r2SCAN predicts that the P42/mnm phase of SnO2 in which phosphorus substitutes for 2.08% of the tin atoms (5.7×10²⁰ dopants per cm³) (non-SOC calculation, ordered array of neutral impurities, host at its undoped r2SCAN lattice constants) (remark: not checked against measurements) has a number of free electrons donated by each dopant atom of 1. r²SCAN on HSE06 geometries gives a defect pair of a Ga-on-Si substitution and a Mg-on-Si substitution in 4H-carborundum (4H polytype, charge -1, spin 1, on the hexagonal site of Si and the quasi-cubic site of Si, about C1 symmetry, nucleus: C with 2 Si at 1.81 to 1.82 Å, 1 Ga at 1.98 Å and 1 Mg at 2.11 Å, with the most spin) (remark: the ground state is unsure) a Voronoi spin population of the atom of 0.542 electrons. ωB97X-D3(BJ) predicts that gaseous Fe(CO)3(PF3)⁻ (doublet, anion of: tricarbonyl(trifluorophosphine)iron) has an energy of zero-point vibrations of 0.957 eV. RPBE on r²SCAN geometries gives dissolved Ge in Ta2N (P-31m) (rich limits set by the pure elements or spontaneous vacancies, ignoring other compounds) (remark: not checked against measurements; a lower, disordered structure isn't counted; this route is in doubt) a Ta-rich equilibrium activation enthalpy of interstitial diffusion, with its most stable site as the zero of energy of 3.83 eV and a N-rich equilibrium activation enthalpy of interstitial diffusion, with its most stable site as the zero of energy of 5.00 eV. harmonic transition-state theory on RPBE//rev-vdW-DF2 gives the reaction Rh(CH2CHCH)* → Rh* + CH2CHCH* on Al/Rh-terminated RhAl(110) precovered with 11.9 Al per nm² (1.01 nm² cell) (remark: the saddle has no imaginary mode on a rigid slab; the surface itself rearranges) a log10(kf/s⁻¹) at 200 °C of 9.4, a log10(kf/s⁻¹) at 300 °C of 10.1, a log10(kf/s⁻¹) at 400 °C of 10.6 and a log₁₀(k_−1/s⁻¹), reverse step, per site with θ = 1 for each reacting adsorbate, T = 300 °C of 3.5. ωB97M-V/SMD//B3LYP-D4 gives the oxidation of the Ge–Si bond in GeH2(SiH3)-SiH3 (a cluster model of SiGe) by aqueous H2O2 in the presence of HCl (3 extra explicit H2O, preassociated etchant at 1 mol/L, concerted oxidation) (remark: this method missed its lab check; the change with temperature is unreliable; ωB97M-V's barriers for Ge and SiGe are far above those from measured etch rates) a base-10 logarithm of the per-bond Eyring rate in s⁻¹ at 80 °C and a pre-associated etchant concentration of 1 mol L⁻¹ of -8.1. r²SCAN on HSE06 geometries gives Hf on Si's site next to Si on N's site in beta-Si3N4 (P63/m) (charge -2, spin 1/2, on the N site with 3 Si at a mean 1.74 Å, about C1 symmetry, nucleus: Si with 1 N at 2.21 Å and 2 Si at 2.39 to 2.46 Å, part of the defect and with the most spin) (remark: the isotropic part lacks core polarization) an isotropic hyperfine constant a(²⁹Si) of -22.2 MHz and an A_dip(²⁹Si) (A∥ = A_iso + 2A_dip) of -51.0 MHz. r2SCAN gives the V_Si–I complex in IrSi (iridium monosilicide) (Pnma) (remark: not checked against measurements; the lowest interstitial has a host atom off its site, which may take a high barrier to reach; the small cell strains the interstitial, raising its energy) a log10 of the vacancy concentration per host atom required to trap 50% of the I at 100 °C of -70.9, a log10 of the vacancy concentration per host atom required to trap 50% of the I at 400 °C of -39.1 and a log10 of the vacancy concentration per host atom required to trap 50% of the I at 800 °C of -24.4. RPBE on rescaled r²SCAN geometries gives a free-standing 0.76 nm thick (111) film of CoSi (P213) (12 atomic layers, unlike faces with the top one Co-terminated and cut 0.71 Å above the next Si layer, with 3 H atoms/nm² adsorbed in an ordered layer on the top face, 300 K, current along [10-1]) (remark: not checked against measurements; functionals differ widely on its moments) a ballistic electrical conductance per unit transverse length of 2.43 G₀/nm, an area-normalized ballistic conductance of 0.244 ×10¹⁵ S/m², a conductance per unit cross section relative to bulk in the ballistic limit of 3.23, an electrical conductivity normalized to the bulk value for the same constant relaxation time of 2.77, a G↑/(G↑ + G↓) in the ballistic limit (↑ = majority spin) of 54 % and a ballistic conductance relative to the clean film along the same crystal direction of 0.911. r²SCAN with HSE06 band edges gives Co on Mg's site in MgZnO2 (Pmc21) (an ordered alloy) (remark: this method missed its lab check on levels) a ZPL position for hole capture by a center of charge 0 of 1.96 eV, a relaxation energy E_rel (hole capture, initial charge 0) of 0.74 eV, a ⟨ħω⟩ (h⁺ capture, initial q = 0) of 63 meV, a lower limit of the Huang-Rhys parameter for hole capture at q = 0 of 11.8, a classical barrier ΔEb for non-radiative hole capture in the 0 charge state of 0.51 eV and a luminescence band width at 300 K for capture of a hole by the defect with charge 0 of 0.55 eV. HSE06 on r²SCAN geometries predicts that AlP (F-43m) with Se on 6.25% of the P sites (1.5×10²¹ cm⁻³) (periodic array of neutral dopants, at the undoped r2SCAN lattice, no spin-orbit coupling) (remark: this method missed its lab check) has a Fermi energy referenced to the VBM of 2.794 eV, an optical m* for n-type carriers of 0.425 mₑ and a Drude plasma frequency of 2.22 eV. PBE0-D3(BJ)/SMD//B3LYP-D4 gives W–O bond cleavage in WO2(OH)-OWO2OH (WO3 cluster model) by two HF molecules in aqueous solution (3 additional explicit water molecules, 1 M pre-associated etchant, alternative to the lowest pathway found, incoming group binds to the metal first) (remark: this method missed its lab check; rough, as a constrained structure stands in for a saddle; the metal has fewer neighbors than in many solids, so may react far more easily than its film; the metal may hold too few waters; ωB97M-V's barriers on metals are below measured ones; forms with a further bridge, which can be much lower, were left out) an effective activation Gibbs energy at 25 °C (maximum rise above the lowest preceding minimum, reactants included) of 50.1 kJ/mol. r2SCAN gives a recoiling N atom in GaN (P63mc) (wurtzite structure, bonded to 4 Ga, 192-atom cell at 0 K, kicked about 3° off the line of one of its bonds, away from that neighbour, 68° from pointing at a bonded neighbour, 107° from the c axis, on a line that passes 1.4 Å from the N atom 4.3 Å ahead, one trajectory after a recoil of 17.2 eV) (remark: not checked against measurements) a highest potential energy of any trajectory frame, referenced to the ideal crystal of 13.93 eV. r²SCAN molecular dynamics predicts that a recoiling Hf atom in HfO2 (monoclinic baddeleyite structure, axes a < b < c, β = 99°, bonded to 7 O, 192-atom cell at 0 K, kicked along [-1 0.71 -0.52], 22° from pointing at a bonded neighbour, on a line that passes 0.8 Å from the O atom 4.9 Å ahead) (remark: this method missed its lab check in oxides; from the kinematics of one head-on collision with a free atom) has an E_min of Xe ions to transfer Ed (any surviving defect) of 31.8 eV and a minimum electron kinetic energy to reach the recoil threshold for any residual lattice damage of 1180 keV. r²SCAN+rVV10 gives an NbOI2-type monolayer of NbOF2 (relaxed from a polar start) (remark: not checked against measurements; another form is lower than the polar one) a length of the shortest Nb–O bond at the 6-coordinated Nb site of 1.84 Å, a maximum Nb-O distance for Nb with 6 neighbors of 2.00 Å, a length of the shortest Nb–F bond at the 6-coordinated Nb site of 2.07 Å and a maximum Nb-F distance for Nb with 6 neighbors of 2.09 Å. ωB97M-V without VV10//ωB97X-D3(BJ) predicts that gaseous Ge(MeCp)2 (name: bis(methylcyclopentadienyl)germanium) (remark: not checked against measurements) has an isotropic static electronic polarizability of 25.9 Å3. LAK on r²SCAN geometries predicts that an O atom (bonded to 4 Zn; 2.51 Å from the defect) at an O vacancy with one H 2.8 Å away (charge -1; as H on metal; the missing O was bonded to 1 Ga and 2 Zn; the metals nearest to the vacant site are Zn at 1.5 Å, Ga at 1.6 Å, Zn at 1.9 Å, Zn at 3.2 Å and Zn at 3.5 Å) in a-GaZnO (Ga:Zn = 1:5) (remark: such values missed their lab check; a learned potential made the glass; metals trap two of the electrons, and in HSE06 such forms are almost never as stable as charge +1) has a ¹⁷O QCC (C_Q) of 3.88 MHz. ωB97X-D3(BJ) predicts that the activated complex in the gas-phase protolytic reaction between AlH(CH3)2 and PH3 that yields AlH(CH3)(PH2) and CH4 (reaction path with spin multiplicity 1) has an interatomic distance R(H-C) of the incipient bond of 1.53 Å and a Mayer bond order (MBO) of the H–C bond being formed of 0.29. HISS gives a defect pair of an interstitial H atom and an interstitial O atom in zinc-blende SiGe (alloy with ordered site occupancy, spin-only moment 1 μ_B at charge state 0, 0 μ_B at charge state -1) (remark: one charge is never the lowest (negative U); such values missed their lab check) an Eem for electron capture at q = 0 (vertical, if radiative) of 0.11 eV, an optical ionization energy (vertical) for electron detrapping from charge -1 of 1.10 eV, a vertical luminescence energy for valence-band hole capture, initial defect charge -1 of 0.25 eV and a vertical excitation energy from the VBM to the defect level, initial charge state 0 of 1.24 eV. r2SCAN gives an H atom (neighbours Zn at 1.56 Å (which has 3 O); nearest O at 2.56 and 2.58 Å) at an O vacancy holding one H (charge -1; as H on metal; the missing O was bonded to 1 Ga and 2 Zn; nearest metals Zn at 1.5 Å, Ga at 1.6 Å, Zn at 1.9 Å, Ga at 3.2 Å and Zn at 3.2 Å) in a-GaZnO (Ga:Zn = 1:2) (remark: such values missed their lab check, which had only other elements; a learned potential made the glass; metals trap two of the electrons, and in HSE06 such forms are almost never as stable as charge +1) an electric quadrupole coupling constant C_Q of the ²H nucleus of 0.068 MHz and a ηQ of 0.10. rev-vdW-DF2 gives the transition state for diffusion of F into the Ni/Si-terminated NiSi(111) surface (axes b < a < c, the most weakly bound atom of an adsorbed layer of 5.2 F atoms/nm² (4 per cell), with the others left on the surface, between its most stable site up to 2.15 Å deep and that 2.15 to 4.3 Å deep) a vibrational wavenumber of F in the frozen host (lower of two modes normal to the path) of 232 cm⁻¹ and a F vibrational frequency (higher of two transverse modes, frozen lattice) of 550 cm⁻¹. harmonic transition-state theory on rev-vdW-DF2 gives Al(C2H5)Cl2(ads) → Al(C2H5)Cl(ads) + Cl(ads) on Al-terminated D023-ZrAl3(110) (remark: this method missed its lab check on barriers) a log10(kf/s⁻¹) at 200 °C of 11.6, a log10(kf/s⁻¹) at 300 °C of 11.8, a log10(kf/s⁻¹) at 400 °C of 12.0, a log₁₀(k_−1/s⁻¹), reverse step, per site with θ = 1 for each reacting adsorbate, T = 300 °C of 11.4 and a base-10 logarithm of the reactive sticking coefficient at 300 °C of 0.0. RPBE on r²SCAN geometries gives Mg diffusion via vacancies in W2C (tungsten hemicarbide) (P-31m) (replacing tungsten, with a tungsten-site vacancy as its partner) (remark: the same calculation in r2SCAN missed its lab check) an activation energy of diffusion at a fixed vacancy concentration of 3.13 eV. RPBE//r²SCAN+rVV10 gives the reaction O-Al(OiPr)2* + H2O → O-Al(OH)(OiPr)* + iPrOH (co-reactant's ligand exchange; following O-H* + Al(OiPr)3 → O-Al(OiPr)2* + iPrOH; the grafted Al is bonded to one O and two OH of the surface) on hydroxylated α-Al2O3(0001) surface (15.3 bridging OH nm⁻²) (periodic surface cell, 1.37 nm²) (remark: r2SCAN+rVV10 missed its lab check on barriers) a ΔE‡ (from the adsorbed state) of 0.36 eV, an apparent barrier referenced to separated reactants of 0.23 eV, a reverse activation barrier measured from the adsorbed final state of 0.12 eV and an overall reaction barrier, maximum energy rise from any state to a subsequent state, including product desorption of 0.36 eV. r2SCAN predicts that an O atom (bonded to 2 In and 2 Zn; 3.13 Å from the defect) (the higher in shift of 2 such) at an O vacancy holding one H (charge +1; as H on metal; the missing O was bonded to 1 In and 3 Zn; nearest metals Zn at 1.8 Å, Zn at 2.0 Å, In at 2.4 Å, Zn at 2.5 Å and Zn at 3.0 Å) in a-InZnO (In:Zn = 1:3) (remark: not checked against measurements; a learned potential made the glass; without the cell's charged background, about 0.2 eV higher per unit of positive charge; with the core hole its sign may differ) has an O 1s XPS binding energy shift (initial-state approximation) referenced to the mean of all O sites in the defect-free film of 0.27 eV and a ΔEB(O 1s, initial state) with respect to the same site in the defect-free cell of 0.03 eV. PBEsol ΔSCF on HSE06 geometries gives an added O atom (bonded to 2 Si at 1.62 Å with an angle of 136°; 0.3 Å into the Si from the interface) at interstitial O (charge 0; 0.3 Å into the Si from the interface) in a stack of SiO2 on Si(110) (remark: atoms' shifts narrowly missed their lab check; one small model of the interface; includes this model's interface dipole) an O 1s core-level shift with respect to the mean binding energy in the interior of a-SiO2 without the defect of -1.20 eV, an initial-state component of the O 1s binding-energy shift, referenced to the average peak position inside the pristine a-SiO2 of 0.02 eV and an O 1s CLS, screening part (ref. mean line inside defect-free a-SiO2) of -1.22 eV. TASK predicts that arsenic vacancy near the Al2O3/In0.5Ga0.5As(110) interface (IF 1, upper (110) In0.5Ga0.5As face against Al2O3, depth 3.1 Å in In0.5Ga0.5As, NN: 2 Ga, 2 In) (remark: one site in one model; one charge is only metastable; includes a wider rearrangement of the stack; not converged with the cell's size; the same calculation in HSE06 missed its lab check) has a thermodynamic charge transition level ε(-1/-2) referenced to the In0.5Ga0.5As valence band maximum of 1.01 eV, a thermodynamic charge transition level ε(-1/-3) referenced to the In0.5Ga0.5As valence band maximum of 1.05 eV and a thermodynamic charge transition level ε(-2/-3) referenced to the In0.5Ga0.5As valence band maximum of 1.10 eV. r²SCAN+rVV10//rev-vdW-DF2 predicts that the dissociation of adsorbed CHCHCHCHC into adsorbed CHCHCH and CHC on the Si-terminated Mo5Si3(110) surface (remark: not checked against measurements) has a reaction energy E_rxn, non-interacting separate adsorbates of 0.20 eV. RPBE//r²SCAN+rVV10 predicts that the reaction SiH2(NEt2)2 → SiH2(NEt2)* + NEt2* (dissociative adsorption) on bare Ge(100) surface with buckled (asymmetric) dimers ordered p(2×2) (periodic surface cell, 1.28 nm²) (remark: not checked against measurements) has an adsorption energy before reaction (negative if bound) of 0.56 eV, an E_rxn (product vs. separated reactants) of 0.64 eV and a product energy referenced to the separated reactants, at the energetically preferred site found of 0.46 eV. HSE06 predicts that V_Ge near the SiO2/Ge(001) interface (4.9 Å deep on the Ge side of interface 1, 4 Ge bonds at the site) (remark: one site in one model) has a total spin moment in charge state +1 of 1 Bohr magnetons, a shortest Ge-Ge distance across the vacancy in charge state +1 of 3.07 Å and a Hirshfeld spin on the main spin-bearing atom, Ge, q = +1 of 0.37 Bohr magnetons. HSE06 predicts that N at an O vacancy near the interface of amorphous Al2O3 with ZnO(11-20) (a-Al2O3 side of interface 1, d = 0.5 Å) (remark: one site in one model; the defect moves or rebonds away from this site; this method missed its lab check) has an isotropic part of the 14N hyperfine tensor at the atom with the largest spin, charge state +4 of 49.7 MHz. RPBE on r²SCAN geometries gives antimony impurity atoms dissolved in TiSi2 (titanium disilicide) (Fddd) (element-rich limits at μi = μi(pure element) or where a vacancy formation energy reaches zero, other compounds neglected) (remark: not checked against measurements) a Ti-rich equilibrium activation enthalpy of interstitial diffusion, with its most stable site as the zero of energy of 4.89 eV and a Si-rich equilibrium activation enthalpy of interstitial diffusion, with its most stable site as the zero of energy of 4.12 eV.